First-principles data

Compound & Symmetry & System & Method & Remark & Result \\
\hline
OH/H-terminated Si$_{0.5}$Ge$_{0.5}$(100) (OH on Si and H on Ge in each dimer, alternating sides of the row) & - & etch step (*Ge)(*GeH)(*Si)Si(OH) + HF(g) → (*Ge)(*GeH)(*Si)SiF + H2O(g) (HF replacing OH), Si site with initial bond lengths Si–O 1.66 Å, Si–Si 2.36 Å, Si–Ge 2.40 and 2.47 Å, cleavage of the 1.66 Å bond, 1.22 nm² surface cell & r²SCAN+rVV10 & this method missed its lab check on barriers; one random arrangement of the alloy & activation barrier (from the adsorbed state) 1.13 eV; transition-state energy (relative to the separated reactants) 0.43 eV; reverse barrier (from the adsorbed products) 1.18 eV \\
amorphous InGaO_x (In/Ga = 1/5) & - & Ga atom (bonded to 4 O; 2.76 Å from the defect) at an O vacancy holding one H (charge +1; as H on metal; the missing O was bonded to 3 Ga; nearest metals Ga at 1.8 Å, Ga at 2.2 Å, Ga at 2.3 Å, Ga at 2.8 Å and Ga at 3.4 Å) & r²SCAN & not checked against measurements; a learned potential made the glass; without the cell's charged background, about 0.2 eV higher per unit of positive charge; with the core hole its sign may differ & initial-state Ga 1s binding-energy shift (relative to its element's mean in the defect-free film) -0.13 eV; initial-state Ga 1s binding-energy shift (relative to the same atom without the defect) 0.12 eV \\
clean tungsten (110) surface & - & dimethylbis(methylcyclopentadienyl)hafnium adsorbed on a full inhibitor layer of aniline (bound by aniline → C6H6N* + ½ H2; 2.0 per nm²), less one molecule per cell,, surface cell area 1.48 nm² & r²SCAN+rVV10 & not checked against measurements & molecular adsorption energy (negative if bound) -1.38 eV \\
clean TiN(100) & - & reaction [C5H7O2]* + Ru(chd)(CO)3 → [C5H7O2]Ru(chd)(CO)2* + CO (Ru(chd)(CO)3 = tricarbonyl(1,3-cyclohexadiene)ruthenium) at a full inhibitor layer of acetylacetone (enol) (bound by Hacac → C5H7O2* + ½ H2; 3.4 per nm²), cell footprint 1.78 nm², gas pressure set to 10 Pa & transition-state theory on r²SCAN+rVV10 & not checked against measurements; a structure isn't fully relaxed; from a constrained structure, not a true saddle; its electronic state is in doubt; the final products' energy is unknown; with estimated vibrations & log10 of the net rate per site in s⁻¹, ignoring competing reactions (150 °C) -63.3; log10 of the net rate per site in s⁻¹, ignoring competing reactions (250 °C) -51.7; log10 of the net rate per site in s⁻¹, ignoring competing reactions (350 °C) -43.9 \\
dried amorphous SiO2, with strained, exposed Si and 1.4 free OH per nm² & - & C atom (bonded to 3 H and N; one of 2 alike) of intact adsorbed 1,3-dimethylimidazol-2-ylidene, coverage 0.69 per nm² & r²SCAN+rVV10 & one small patch, and a learned potential made the glass; the surface is metastable, as it has a lower form & shortest bond length C-H 1.08 Å; longest bond length C-H 1.09 Å; bond length C-N 1.46 Å; height above the adsorbate-free surface's top heavy atom 0.6 Å \\
unimolecular decomposition of SeF$_{6}$(g) to SeF$_{5}$(g) and F(g) & - & - & CCSD(T)//ωB97X-D3(BJ) & not checked against measurements & bond dissociation energy at 0 K 3.96 eV \\
gas-phase dissociative electron attachment e⁻ + AcOEt → CH3C(O)OCH2⁻ + CH3 & - & parent molecule: ethyl acetate & ωB97M-V//ωB97X-D3(BJ) & not checked against measurements & thermochemical threshold energy at 0 K 3.25 eV \\
the reaction C2H5* → CH3CH* + H* on Co(0001) & - & - & RPBE//rev-vdW-DF2 & - & activation barrier from the adsorbed reactant 0.45 eV \\
gas-phase DEA reaction CuHCl + e⁻ → CuH⁻ + Cl & - & - & PBE0-D3(BJ)//ωB97X-D3(BJ) & not checked against measurements & thermochemical threshold energy at 0 K 2.08 eV \\
Y$_{3}$Cu$_{4}$Si$_{4}$ & Immm & r²SCAN geometry, a < b < c setting & HSE06 & - & mean Fermi velocity 7.28 ×10⁵ m/s \\
WOCl$_{4}$ + N$_{2}$H$_{4}$ → W(NH$_{2}$NH)(OH)Cl$_{4}$ (addition, gas phase) & - & - & CCSD(T)//ωB97X-D3(BJ) & not checked against measurements; its basis overbinds saddles with such heavy atoms, so the barrier is probably too low & activation enthalpy at 298 K (from separated reactants, singlet path) 35.6 kJ/mol \\
elementary step CH$_{3}$OH* + * → CH$_{2}$OH* + H* on Al$_{3}$Ti(110) with Al termination & - & - & harmonic transition-state theory on rev-vdW-DF2 & this method missed its lab check on barriers; a lower minimum than the products' lies just after the saddle & log10 of the backward rate constant in s⁻¹ (300 °C, per site at unit coverages) 1.6 \\